Simulation summary

amorphous HfO2 with 6.7 OH per nm², Ge2H6 adsorbed, 1.19 nm² cell by rev-vdW-DF2//r²SCAN+rVV10 (remark: not checked against measurements; one patch of a glass that a learned potential made) → molecular adsorption energy (negative if bound) -0.50 eV